Calculations on the tetragonal As1 O4 Pd1 (110) surface in I4$_{1}$md, #109 (4.6 Å thick layer) with HSEsol yield a near-Fermi-level density of states (DOS, window half-width ≈ 0.2 eV) of 0.339 states/eV per atom.

Calculations on La4Ag3Cu in P4/mmm with HSE yield a near-Fermi-level density of states (DOS, window half-width ≈ 0.2 eV) of 0.739 states/eV per atom.